First-principles data

Ti substituting for Si at the coincidence interface of tetragonal MoSi2(110) with Ti-terminated TiN(111), one solute atom per 0.71 nm², matched at 4:9 surface cells, rotated by 0.1°, TiN strained by 0.9% and 0.6%
functional: r²SCAN
remark: not checked against measurements; an idealized interface, with no sites tried inside the TiN; the conductor would break within itself first
FS segregation energy on the TiN side of the fracture with respect to substitutional solute in bulk MoSi2 (negative favors segregation): 0.79 eV